First-principles data

1. TiWTe8 in P422, (110) surface, 9.1 Å film: SCAN electron work function 4.0 eV
2. MoPBr, neutral P-on-Br antisite in a sheet, 36-atom cell: LDA (remark: doubtful) electron work function 3.9 eV
3. TaPbPCl in P3m1, sheet, 2 layers: PBE+D3(BJ) (remark: doubtful) electron work function 3.8 eV
4. Zr3C2 in R-3c, (0001) surface, 8.0 Å film: GGA-PBEsol electron work function 4.5 eV
5. WC-type NbN in P-6m2, (11-20) facet, 10.4 Å film: GGA-PBEsol electron work function 4.1 eV [measured: NbN (phase not stated): work function 3.92 eV]
6. HfWC, slab cut parallel to the (11-20) plane, about 8 Å thick, with Nb for the outermost Hf: GGA-PBEsol electron work function 3.8 eV
7. L12 Fe3Ni in Pm-3m, (111) surface, 8.0 Å film: GGA-PBE electron work function 4.7 eV
8. alpha-MoSi2 in I4/mmm, (001) surface, 11.8 Å film: WC electron work function 4.5 eV [measured: MoSi2 (I4/mmm): work function 4.73 eV]
9. CoCu2 in I4/mmm, (110) facet, 8.7 Å film: revPBE electron work function 4.2 eV
10. GaAlN2, slab cut parallel to the (110) plane, about 10 Å thick ({100} on the underlying cubic axes), with In for the outermost Al: GGA-PBEsol electron work function 3.3 eV
11. C40 TaSi2 in P6422, (0001) facet, 4.4 Å film: LDA electron work function 4.6 eV [measured: TaSi2 (P6222): work function 4.71 eV (298 K)]
12. B20 RuSi, (001) facet, 9.4 Å film: GGA-PBE electron work function 4.6 eV
13. Nb2MoCN2 in P-6m2, (11-20) facet, 8.9 Å film: r²SCAN electron work function 4.2 eV
14. NiPS3 in C2/m, 2D sheet, 2 layers: LDA (remark: not the ground state; doubtful) electron work function 5.2 eV
15. NbRh in P4/mmm, (110) facet, 4.0 Å film: GGA-PBEsol electron work function 4.3 eV
16. HfTa2C3 in P-3m1, (10-10) surface, 8.3 Å film: GGA-PBE electron work function 4.5 eV